{"compound": "single Mo adatom on C-covered Cu(100) (θ_C = 0.25 ML)", "method": "r2SCAN+rVV10", "remark": "the adatom is metastable, as it's lower once it enters or rearranges the surface; the added element's arrangement is assumed", "shortest distance to an C atom at the most stable adsorption site [Å]": 1.85, "Δz from the clean surface's topmost atom, at the most stable binding site [Å]": 1.51, "Bader charge at the lowest-energy site [e]": 0.77, "magnitude of the adatom's Hirshfeld magnetic moment (spin only) at the lowest-energy site [μB]": 2.25}
{"compound": "CoSi₂", "space_group": "Fm3̄m, no. 225", "system": "unsupported 1.13-nm-thick nanosheet with (110) faces, made, thickness 6 ML, temperature 300 K, current direction [11̄0]", "method": "RPBE on rescaled r2SCAN geometries", "remark": "not checked against measurements", "ballistic conductance divided by width (G_b/W) [G₀/nm]": 9.42, "Sharvin conductance per unit area [×10¹⁵ S/m²]": 0.639, "bulk-normalized ballistic conductance per area": 0.816, "σ/σ_bulk in the constant relaxation time approximation with τ = τ_bulk": 0.638}
{"compound": "aqueous [AuCl₃(H₂O)] complex", "system": "square planar, S = 0", "method": "B3LYP-D4/C-PCM with no outer waters", "harmonic frequency of the highest-energy normal mode [1/cm]": 3734}
{"compound": "loss of one N atom from adsorbed NHN to the Rh(211) surface, leaving NH* and N*", "method": "RPBE//rev-vdW-DF2", "remark": "not checked against measurements", "ΔE_rxn (species adsorbed separately) [eV]": -1.03}
{"compound": "the reaction SiH3CH3* → SiH2CH3* + H* on Sc/Si-terminated ScSi(010) (axes c < a < b)", "method": "rev-vdW-DF2", "length of the breaking Si-H bond in the transition state [Å]": 2.10, "ν‡ (magnitude of the imaginary frequency, fixed slab) [1/cm]": 239, "net atomic Bader charges summed over the adsorbate in the transition state [e]": -1.10, "change in forward activation energy on including zero-point energy [eV]": -0.09}
{"compound": "the reaction Ru(CH2CHCHCH2)* + O* → Ru(CH2CHCHCH)* + OH* on Ru(10-15)", "method": "r2SCAN+rVV10//rev-vdW-DF2", "remark": "this method puts whole depositions too far uphill", "ΔE_rxn (species adsorbed separately) [eV]": 0.08}
{"compound": "RuAl", "space_group": "Pm3̄m, no. 221", "system": "Bᵢ diffusion", "method": "RPBE + harmonic transition-state theory on rescaled r2SCAN geometries and vibrations", "remark": "not checked against measurements", "log₁₀ D (D in m²/s) at 100 °C": -23.1, "log₁₀ D (D in m²/s) at 400 °C": -15.3, "log₁₀ D (D in m²/s) at 800 °C": -11.7, "effective activation energy of diffusivity, −k_B d(ln D)/d(1/T), at 400 °C [eV]": 1.30, "common logarithm of the diffusion frequency factor D₀ in m²/s at 400 °C": -5.6}
{"compound": "the gas-phase dissociative electron attachment e⁻ + Ag(PF3) → Ag + PF3⁻", "method": "ωB97M-V//ωB97X-D3(BJ)", "remark": "not checked against measurements", "thermodynamic threshold energy at 0 K [eV]": 0.40}
{"compound": "In–P bond oxidation in InCl₂(H₂O)-PH₂ (InP cluster model) by aqueous H₂O₂", "system": "stepwise oxidation mechanism, 3 additional explicit waters, etchant concentration 1 mol/L", "method": "ωB97M-V/SMD//B3LYP-D4", "remark": "this method missed its lab check; probably too high, as this functional overestimates saddles with a long O-O bond; the metal has fewer neighbors than in many solids, so may react far more easily than its film; the metal may hold too few waters; ωB97M-V's barriers on metals are below measured ones", "contribution of the gas-phase electronic energy to Δ‡G at T = 25 °C [kJ mol⁻¹]": -42.7, "continuum solvation component of the Gibbs free energy barrier at 25 °C [kJ mol⁻¹]": 93.2, "zero-point vibrational energy (ZPVE) contribution to the Gibbs energy of activation at 25 °C [kJ mol⁻¹]": 0.1, "thermal enthalpy contribution to the Gibbs free energy of activation at 25 °C [kJ mol⁻¹]": -3.6, "−TΔS‡ at 25 °C [kJ mol⁻¹]": 63.8}
{"compound": "electron-induced ion-pair dissociation of gaseous InCl₃(OH₂) into H₂O⁺ and InCl₃⁻", "method": "CCSD(T)//ωB97X-D3(BJ)", "remark": "not checked against measurements", "thermodynamic threshold energy at 0 K [eV]": 10.94}
{"compound": "freestanding (001)-oriented Hf₀.₅Zr₀.₅O₂ thin film 8 cation layers thick, cut from the ferroelectric orthorhombic Pca2_1 phase", "system": "adsorbed OH⁻/H⁺ pairs at 1 per 26 Å² (anion on the positive face, cation on the negative), alternately stacked Hf and Zr planes, polar direction parallel to c", "method": "r2SCAN on r2SCAN+rVV10 geometries", "remark": "not checked against measurements; sensitive to the arrangement of H", "difference in vacuum energy level, positively poled face minus negatively poled face [eV]": 0.27}
{"compound": "SiCl3N(CH3)2 adsorbed on Si-terminated ZrSi2(021) (axes c < a < b)", "method": "rev-vdW-DF2", "ΔZPE_ads [eV]": 0.02, "q_Bader(ads) [e]": -0.03, "ΔΦ (after minus before adsorption) at one adsorbate per 0.92 nm² [eV]": -0.46, "highest harmonic vibrational frequency of the adsorbate [1/cm]": 3030}
{"compound": "Si₀.₅Ge₀.₅(100)-(2×1) surface with one H on each dimer atom, after Br has replaced 6.5 H per nm²", "system": "removal of one surface atom as SiBr4(g), 1.23 nm² supercell", "method": "RPBE//r2SCAN+rVV10", "remark": "not checked against measurements; an upper bound; one random arrangement of the alloy", "removal energy at the easiest site found, with any ligands taken from the surface [eV]": 1.84}
{"compound": "amorphous SiO₂ with 4.1 OH per 100 Å² of surface", "system": "reaction [C4H10O3P]* + Ru(tmm)(CO)3 → [C4H10O3P]Ru(tmm)(CO)2* + CO (Ru(tmm)(CO)3 = tricarbonyl(trimethylenemethane)ruthenium) at a full inhibitor layer of butylphosphonic acid (bound by BuPO3H2 + OH* → PC4H10O3* + H2O; 3.4 per nm²), surface cell area 1.45 nm²", "method": "r2SCAN+rVV10", "remark": "an unconfirmed saddle; one patch of a glass that a learned potential made; the slab has a lower form", "q_Bader of the reacting O atom at the transition state [e]": -1.52, "q_Bader of the reacting Ru atom at the transition state [e]": 0.88, "q_Bader of the reacting C atom at the transition state [e]": 1.12}
{"compound": "Σ51 (551)[1-10] symmetric tilt grain boundary in fcc Au", "method": "r²SCAN", "remark": "a lower structure may exist", "closest Au-Au approach [Å]": 2.68}
{"compound": "the gas-phase reaction CH3C(O)CHCCH2 → CH3CO + CH2CCH", "method": "ωB97M-V//PBE0-D3(BJ)", "remark": "not checked against measurements", "Δ_rH(298 K) [kJ mol⁻¹]": 321.2}
{"compound": "amorphous mixed oxide of indium, gallium and zinc in the atomic proportions 1:1:4", "system": "Zn atom (bonded to 4 O; 3.23 Å from the defect) at an O vacancy holding two H (charge 0; as two H on metals; the missing O was bonded to 2 Ga and 1 Zn; nearest metals Zn at 1.9 Å, Ga at 1.9 Å, Ga at 2.1 Å, Ga at 3.0 Å and Ga at 3.1 Å)", "method": "r²SCAN", "remark": "such values missed their lab check; a learned potential made the glass; includes a lasting rearrangement of the glass", "C_Q(⁶⁷Zn) [MHz]": 26.3, "quadrupolar asymmetry": 0.72}
{"compound": "amorphous In-Ga-Zn oxide (In:Ga:Zn = 5:1:6)", "system": "In atom (with a share of the trapped electrons; neighbours O at 2.08, 2.24 and 2.26 Å; nearest metal In at 2.93 Å; 1.35 Å from the defect) at an O vacancy (charge 0; the missing O was bonded to 3 In; nearest metals In at 1.3 Å, In at 2.2 Å, In at 3.0 Å, Zn at 3.3 Å and In at 3.3 Å)", "method": "r2SCAN ΔSCF", "remark": "not checked against measurements; a learned potential made the glass; includes a lasting rearrangement of the glass", "In 3d binding energy relative to the average for indium in the defect-free film [eV]": -0.34}
{"compound": "Al replacing Hf in the TiN(001) / a-HfO₂ / TiN(001) stack with 5.2 O atoms per nm² in excess", "system": "3.1 Å from the electrode's outer plane at interface 1, in the amorphous HfO2, at a site bonded to 1 N + 7 O, 8.6×10¹³ per cm²", "method": "PBEsol", "remark": "one site in one model; the defect moves or rebonds away from this site", "number of electrons donated to the metal gate by the defect, Bader partitioning": -0.25, "net Bader charge of the Al atom [e]": 2.54}
{"compound": "tetragonal (P42/nmc) ZrO2 with Ga on 6.25% of the cation sites, Sc on 6.25% of the cation sites and compensating vacancies on 3.12% of the O sites", "system": "stress-free, one quasi-random Zr28Ga2Sc2O62 cell", "method": "r2SCAN+rVV10", "remark": "this method missed its lab check", "mean static relative permittivity at constant strain": 30.2, "smallest principal component of the clamped static dielectric tensor": 27.1, "intermediate principal static dielectric constant (strain-clamped)": 31.0, "ε_max^S (static, largest principal value)": 32.5}
{"compound": "Ir(acac)3/(CH₃)₂NNH₂ thermal ALD process for Ir on Ir(111)", "system": "doses: 10 Pa for 2 s then 100 Pa for 10 s, with 5 s purges, acac: acetylacetonate", "method": "a mean-field microkinetic model on r2SCAN+rVV10//rev-vdW-DF2 (worse than guessing on published processes)", "remark": "this model missed its lab check; the model has no sink for the precursor's carbon, so any that stays limits growth; self-limited growth, with solid C favoured", "net Ir growth per cycle at 300 °C [atoms/nm²]": 0.93, "net Ir growth per cycle at 400 °C [atoms/nm²]": 1.1}
{"compound": "amorphous phase of Al₂O₃", "system": "one Ne atom", "method": "rev-vdW-DF2 on r2SCAN+rVV10 geometries", "remark": "not checked against measurements; a learned potential made the glass", "median activation energy of permeability for 5 model cells (peak of the lowest-barrier path across the glass, gas-phase reference) [eV]": 3.09, "median diffusion activation energy E_D (5 cells, maximum along the most favourable pathway through the glass, measured from the most stable site) [eV]": 2.71}
{"compound": "amorphous InGaZnO4 of low density (5.24 g/cm³)", "system": "In atom (bonded to 6 O; to 5 O without the defect; 3.42 Å from the defect) at an O vacancy holding two H (charge 0; as two H on metals; the missing O was bonded to 2 In and 2 Zn; nearest metals In at 1.9 Å, In at 2.2 Å, Zn at 2.3 Å, Zn at 2.3 Å and Ga at 3.4 Å)", "method": "r²SCAN", "remark": "not checked against measurements; a learned potential made the glass; with the core hole its sign may differ", "In 1s XPS binding energy shift (initial-state approximation) referenced to the mean of all In sites in the defect-free film [eV]": -0.01, "initial-state contribution to the In 1s binding energy shift, referenced to the same atom with no defect present [eV]": 0.10}
{"compound": "CoCp(CO)2 adsorbed on Co(0001)", "method": "detailed balance with unit sticking on r2SCAN+rVV10//rev-vdW-DF2", "remark": "the same calculation in rev-vdW-DF2 missed its lab check on binding energies; its magnetic state may differ from rev-vdW-DF2's", "log10 of the rate constant for desorption in s⁻¹ at 200 °C": -9.7, "log10 of the rate constant for desorption in s⁻¹ at 300 °C": -4.7, "log10 of the rate constant for desorption in s⁻¹ at 400 °C": -1.3}
{"compound": "O on B's site in free-standing monolayer h-BN", "method": "HSE06", "remark": "the same atoms are lower as another defect; depends on the cell's size; not checked against measurements", "neutral formation energy from O₂ gas and α-B [eV]": 8.03}
{"compound": "single Zn adatom on free-standing monolayer h-BN containing a B monovacancy with its 3 edge atoms substituted by O", "system": "adatom at its binding site", "method": "r2SCAN+rVV10", "q_Bader(Zn) [e]": 0.03, "m_Hirshfeld(Zn) [μB]": 0.00, "total magnetization [μB]": 0, "shortest Zn-O distance [Å]": 3.18}
{"compound": "post-reactive complex for CH₃CH₂OH + Si(OCH₃)(OSiH₃)₃ → Si(OH)(OSiH₃)₃ + CH₃CH₂OCH₃ (gas phase)", "system": "singlet; second reactant: a molecular model of a methoxy group; surface modeled: silica", "method": "ωB97X-D3(BJ)", "C–O distance (bond formed in the reaction) [Å]": 1.42, "C–O Mayer BO (bond made in the reaction)": 0.91}
{"compound": "reaction RuO₂(OH)(g) + e⁻ → RuO(OH)(g) + O⁻(g)", "method": "ωB97M-V//ωB97X-D3(BJ)", "remark": "not checked against measurements; unsure, as CCSD(T) disagrees; a ground state's spin is unsure", "thermodynamic threshold energy at 0 K [eV]": 2.90}
{"compound": "HfO₂/Si(001)", "system": "O vacancy (charge 0; 0.9 Å into the amorphous HfO2 from the interface; nearest its centre are Si at 1.4 Å, Hf at 1.9 Å and O at 2.5 Å) in a stack", "method": "PBEsol on HSE06 geometries", "remark": "atoms' shifts narrowly missed their lab check; one small model of the interface", "defect-induced initial-state Si 2p core-level shift for one atom 3.7 Å from the defect center [eV]": -0.14, "defect-induced initial-state O 1s core-level shift for one atom 3.9 Å from the defect center [eV]": -0.04, "defect-induced initial-state Hf 4f core-level shift for one atom 3.9 Å from the defect center [eV]": 0.04}
{"compound": "gas-phase reaction MoCl(OiPr)4 → Mo(OiPr)4 + Cl", "method": "r2SCAN-D4//PBE0-D3(BJ)", "remark": "a ground state's spin is unsure", "bond dissociation enthalpy at 298 K [kJ mol⁻¹]": 357.7}
{"compound": "gaseous ScCl3(NCMe)⁺", "system": "doublet, cation of: (acetonitrile)trichloroscandium", "method": "ωB97X-D3(BJ)", "smallest scandium–chlorine internuclear separation (central atom to ligand) [Å]": 2.218, "longest Sc(center)–Cl(ligand) distance [Å]": 2.371, "Sc–N distance [Å]": 2.186, "smallest angle between two Sc–Cl bonds at the same Sc atom [deg]": 67, "largest angle subtended at Sc by two Cl atoms [deg]": 122, "minimum Cl-Sc-N angle [deg]": 111}
{"compound": "4H-SiC", "space_group": "P6₃mc, no. 186", "system": "diffusion of the N(C)-v(C) complex, path: the lowest for long-range travel within one plane, charge -1", "method": "PBEsol", "remark": "a rival form or path lies close; not checked against measurements", "ΔV_m (> 0 if the migration barrier rises under compression) [Å³]": 3.7, "slope of migration energy vs. tensile biaxial strain in the (001) plane [meV/%]": -266, "lowest (signed) strain coefficient of the migration energy among orientations, under uniaxial tension along [100] [meV/%]": -184, "largest (most positive) strain coefficient of the migration energy among orientations, under uniaxial tension along [100] [meV/%]": -53}